{"formula": "Sc6SnGeS4", "sg": "C2/m", "case": "under uniaxial strain of -2% in the [010] direction", "xc": "r²SCAN", "longest Ge bond length in the first coordination shell [Å]": 2.757, "average strain perpendicular to the loading direction [%]": 0.597}
{"formula": "Mn5CuGe2", "sg": "Amm2", "xc": "r²SCAN", "longest Ge bond length in the first coordination shell [Å]": 2.764}
{"formula": "Ba4SnGe3O12", "sg": "P1", "case": "-1% isotropic strain within the (001) plane", "xc": "HSE", "longest Ge bond length in the first coordination shell [Å]": 1.829, "lattice strain perpendicular to the (001) planes [%]": 1.332}
{"formula": "Sn3Si2GeN8", "sg": "Cm", "case": "at p = 5 GPa", "xc": "r²SCAN", "longest Ge bond length in the first coordination shell [Å]": 2.118, "(V − V_0)/V_0 [%]": -2.089}
{"formula": "LaNi2Ge", "sg": "Cmcm", "case": "-1.6% isotropic strain within the (001) plane", "xc": "r²SCAN", "longest Ge bond length in the first coordination shell [Å]": 2.431, "lattice strain perpendicular to the (001) planes [%]": 1.794}
{"formula": "Ti2MoGe2Si4", "sg": "C222", "case": "+0.75% isotropic strain within the (100) plane", "xc": "r²SCAN", "longest Ge bond length in the first coordination shell [Å]": 2.780, "lattice strain perpendicular to the (100) planes [%]": -0.274}
{"formula": "Ge3Si2C", "sg": "Cm", "case": "at p = 6 GPa", "xc": "r²SCAN", "longest Ge bond length in the first coordination shell [Å]": 2.399, "(V − V_0)/V_0 [%]": -5.038}
{"formula": "SnGeSi4C4", "sg": "Cm", "case": "-2.4% isotropic strain within the (010) plane", "xc": "r²SCAN", "longest Ge bond length in the first coordination shell [Å]": 2.271, "lattice strain perpendicular to the (010) planes [%]": 1.719}
{"formula": "Sn3Ge7Si2", "sg": "Cm", "case": "+1% isotropic strain within the (010) plane", "xc": "r²SCAN", "longest Ge bond length in the first coordination shell [Å]": 2.678, "lattice strain perpendicular to the (010) planes [%]": -0.460}
{"formula": "Mn2SiGe", "sg": "P21", "case": "-0.8% isotropic strain within the (001) plane", "xc": "GGA-PBEsol", "longest Ge bond length in the first coordination shell [Å]": 2.850, "lattice strain perpendicular to the (001) planes [%]": 0.504}
{"formula": "GeSe3", "sg": "P21/m", "case": "+1.6% isotropic strain within the (001) plane", "xc": "r2SCAN+rVV10", "longest Ge bond length in the first coordination shell [Å]": 3.163}
{"formula": "C54 titanium digermanide", "sg": "Fddd", "case": "+1% isotropic strain within the (010) plane", "xc": "r²SCAN", "longest Ge bond length in the first coordination shell [Å]": 2.933, "lattice strain perpendicular to the (010) planes [%]": -0.270}